Crystal, Case, Method, Remark, Result
"tetragonal (P42/nmc) HfO2 with Y on 12.5% of the cation sites and compensating vacancies on 3.12% of the O sites, with the dopants clustered on neighbouring sites", "no applied stress or strain, modeled with a Hf28Y4O62 cell", r²SCAN+rVV10, "the cell is held, and may deform if free", "Z*(Y), mean 3.93 e; Z*(Hf), mean 5.23 e; Z*(O), mean -2.61 e"
"Hf0.5Zr0.5O2 (polar orthorhombic, No. 29) doped with Y on 6.25% of cation sites and F on 3.12% of anion sites", "fully relaxed, single Hf15Zr15Y2O62F2 SQS", r²SCAN+rVV10, -, "Z*(Y), mean 3.97 e; Z*(Hf), mean 5.22 e; Z*(Zr), mean 5.29 e; Z*(O), mean -2.62 e; Z*(F), mean -1.56 e"
monoclinic P21/c Hf0.5Zr0.5O2 co-doped with Y (6.25%) and Ta (6.25%) on the cation sublattice, "fully relaxed, single Hf14Zr14Y2Ta2O64 SQS", r²SCAN+rVV10, -, "Z*(Y), mean 3.97 e; Z*(Hf), mean 5.19 e; Z*(Zr), mean 5.27 e; Z*(Ta), mean 6.27 e; Z*(O), mean -2.61 e"
"Y,Ta-codoped polar orthorhombic ZrO2 (Pca2₁) with 6.25% Y and 6.25% Ta on the cation sites", "(001) epitaxial film, +2% biaxial strain, alloy modeled by one Zr28Y2Ta2O64 SQS", r²SCAN+rVV10, -, "Z*(Y), mean 4.02 e; Z*(Zr), mean 5.37 e; Z*(Ta), mean 6.26 e; Z*(O), mean -2.67 e"
"Pca2₁ Hf0.5Zr0.5O2 with 12.5% Y on cation sites, compensated by vacancies on 3.12% of O sites", "(001) epitaxial film, -2% biaxial strain, alloy modeled by one Hf14Zr14Y4O62 SQS", r²SCAN+rVV10, -, "Z*(Y), mean 3.96 e; Z*(Hf), mean 5.16 e; Z*(Zr), mean 5.28 e; Z*(O), mean -2.61 e"
polar orthorhombic (Pca21) Hf0.5Zr0.5O2 with Y on 6.25% of the cation sites and compensating vacancies on 1.56% of the O sites, "(001) film at -3% biaxial strain, one quasi-random Hf15Zr15Y2O63 cell", r²SCAN+rVV10, -, "Z*(Y), mean 4.02 e; Z*(Hf), mean 5.22 e; Z*(Zr), mean 5.31 e; Z*(O), mean -2.63 e"
"Hf0.5Zr0.5O2 in the tetragonal P42/nmc structure with Y replacing 6.25% of the cations, charge-balanced by vacancies on 1.56% of the O sites", "fully relaxed, single Hf15Zr15Y2O63 SQS", r²SCAN+rVV10, -, "Z*(Y), mean 3.98 e; Z*(Hf), mean 5.28 e; Z*(Zr), mean 5.39 e; Z*(O), mean -2.67 e"
polar orthorhombic (Pca21) Hf0.5Zr0.5O2 with Y on 12.5% of the cation sites and Nb on 12.5% of the cation sites, "stress-free, one quasi-random Hf12Zr12Y4Nb4O64 cell", r²SCAN+rVV10, -, "Z*(Y), mean 4.01 e; Z*(Hf), mean 5.28 e; Z*(Zr), mean 5.38 e; Z*(Nb), mean 6.23 e; Z*(O), mean -2.64 e"
Hf0.5Zr0.5O2 in the tetragonal P42/nmc phase with 6.25% yttrium and 6.25% tantalum substitution on the cation sublattice, "epitaxially strained to the (001) plane of the polar phase at 0% biaxial strain, in its own lowest-energy orientation, single Hf14Zr14Y2Ta2O64 SQS", r²SCAN+rVV10, -, "Z*(Y), mean 4.00 e; Z*(Hf), mean 5.30 e; Z*(Zr), mean 5.40 e; Z*(Ta), mean 6.16 e; Z*(O), mean -2.66 e"
"P42/nmc Hf0.5Zr0.5O2 containing 3.12 cation% Y, 3.12 cation% Sc and compensating vacancies on 1.56% of O sites", "fully relaxed, single Hf15Zr15YScO63 SQS", r²SCAN+rVV10, -, "Z*(Y), mean 3.98 e; Z*(Hf), mean 5.30 e; Z*(Zr), mean 5.38 e; Z*(Sc), mean 3.89 e; Z*(O), mean -2.67 e"
ZrO2 in the tetragonal P42/nmc phase with 12.5% yttrium and 12.5% niobium substitution on the cation sublattice, "fully relaxed, single Zr24Y4Nb4O64 SQS", r²SCAN+rVV10, -, "Z*(Y), mean 4.06 e; Z*(Zr), mean 5.47 e; Z*(Nb), mean 5.97 e; Z*(O), mean -2.68 e"
"tetragonal (P42/nmc) ZrO2 with Y on 12.5% of the cation sites and compensating vacancies on 3.12% of the O sites, with the dopants filling adjacent cation planes in turn, normal to the polar phase's b axis", "stress-free, Zr28Y4O62 cell", r²SCAN+rVV10, "the tetragonal cell is distorted, and is tetragonal only on average", "Z*(Y), mean 4.02 e; Z*(Zr), mean 5.35 e; Z*(O), mean -2.68 e"
"monoclinic (P21/c) HfO2 with Y on 3.12% of the cation sites, Gd on 3.12% of the cation sites and compensating vacancies on 1.56% of the O sites", "stress-free, one quasi-random Hf30YGdO63 cell", r²SCAN+rVV10, -, "Z*(Y), mean 3.93 e; Z*(Hf), mean 5.11 e; Z*(Gd), mean 3.96 e; Z*(O), mean -2.56 e"
"tetragonal (P42/nmc) Hf0.5Zr0.5O2 with Y on 6.25% of the cation sites, Ti on 3.12% of the cation sites and compensating vacancies on 1.56% of the O sites", "stress-free, one quasi-random Zr15Hf14Y2TiO63 cell", r²SCAN+rVV10, -, "Z*(Y), mean 4.00 e; Z*(Hf), mean 5.31 e; Z*(Zr), mean 5.37 e; Z*(Ti), mean 4.92 e; Z*(O), mean -2.66 e"
P21/c monoclinic phase of ZrO2 with Y dopants at 6.25% of cation sites and charge-neutralizing O vacancies at 1.56% of sites, "epitaxially strained to the (111) plane of the polar phase at +2% biaxial strain, in its own lowest-energy orientation, single Zr30Y2O63 SQS", r²SCAN+rVV10, -, "Z*(Y), mean 3.95 e; Z*(Zr), mean 5.28 e; Z*(O), mean -2.64 e"
"Y,Ti-codoped polar orthorhombic (Pca2_1) HfO2 with Y on 6.25% and Ti on 3.12% of the cation sites and compensating vacancies on 1.56% of the O sites", "fully relaxed, single Hf29Y2TiO63 SQS", r²SCAN+rVV10, -, "Z*(Y), mean 4.01 e; Z*(Hf), mean 5.19 e; Z*(Ti), mean 4.82 e; Z*(O), mean -2.59 e"
P21/c monoclinic phase of HfO2 with Y dopants at 6.25% of cation sites and charge-neutralizing O vacancies at 1.56% of sites, "fully relaxed, single Hf30Y2O63 SQS", r²SCAN+rVV10, -, "Z*(Y), mean 3.91 e; Z*(Hf), mean 5.10 e; Z*(O), mean -2.55 e"
"P42/nmc ZrO2 containing 12.5 cation% Y, 6.25 cation% Ti and compensating vacancies on 3.12% of O sites", "fully relaxed, single Zr26Y4Ti2O62 SQS", r²SCAN+rVV10, "the tetragonal cell is distorted, and is tetragonal only on average; the cell is held, and may deform if free", "Z*(Y), mean 3.99 e; Z*(Zr), mean 5.42 e; Z*(Ti), mean 5.12 e; Z*(O), mean -2.69 e"
"Y,Nb-codoped polar orthorhombic HfO2 (Pca2₁) with 3.12% Y and 3.12% Nb on the cation sites", "fully relaxed, single Hf30YNbO64 SQS", r²SCAN+rVV10, -, "Z*(Y), mean 4.02 e; Z*(Hf), mean 5.21 e; Z*(Nb), mean 6.15 e; Z*(O), mean -2.60 e"
"Y,Ta-codoped polar orthorhombic ZrO2 (Pca2₁) with 6.25% Y and 6.25% Ta on the cation sites", "fully relaxed, single Zr28Y2Ta2O64 SQS", r²SCAN+rVV10, -, "Z*(Y), mean 4.03 e; Z*(Zr), mean 5.38 e; Z*(Ta), mean 6.28 e; Z*(O), mean -2.68 e"
"P42/nmc Hf0.5Zr0.5O2 containing 6.25 cation% Y, 6.25 cation% Sc and compensating vacancies on 3.12% of O sites", "fully relaxed, single Hf14Zr14Y2Sc2O62 SQS", r²SCAN+rVV10, "the tetragonal cell is distorted, and is tetragonal only on average", "Z*(Y), mean 3.95 e; Z*(Hf), mean 5.22 e; Z*(Zr), mean 5.35 e; Z*(Sc), mean 3.95 e; Z*(O), mean -2.64 e"
"Y:ZrO2, tetragonal P42/nmc, 6.25% cation-site substitution with 1.56% compensating and 3.12% additional uncompensated O-site vacancies", "fully relaxed, single Zr30Y2O61 SQS", r²SCAN+rVV10, -, "Z*(Y), mean 4.02 e; Z*(Zr), mean 5.31 e; Z*(O), mean -2.74 e"
"Y,Ce-codoped polar orthorhombic (Pca2_1) ZrO2 with Y on 12.5% and Ce on 6.25% of the cation sites and compensating vacancies on 3.12% of the O sites", "fully relaxed, single Zr26Y4Ce2O62 SQS", r²SCAN+rVV10, the polar phase is strongly distorted, "Z*(Y), mean 3.99 e; Z*(Zr), mean 5.35 e; Z*(Ce), mean 5.27 e; Z*(O), mean -2.67 e"
"HfO2 (polar orthorhombic, No. 29) doped with Y on 6.25% of cation sites and F on 3.12% of anion sites", "fully relaxed, single Hf30Y2O62F2 SQS", r²SCAN+rVV10, -, "Z*(Y), mean 3.96 e; Z*(Hf), mean 5.17 e; Z*(O), mean -2.58 e; Z*(F), mean -1.55 e"
"P42/nmc ZrO2 containing 6.25 cation% Y, 3.12 cation% Si and compensating vacancies on 1.56% of O sites", "fully relaxed, single Zr29Y2SiO63 SQS", r²SCAN+rVV10, -, "Z*(Y), mean 3.99 e; Z*(Zr), mean 5.40 e; Z*(Si), mean 3.35 e; Z*(O), mean -2.67 e"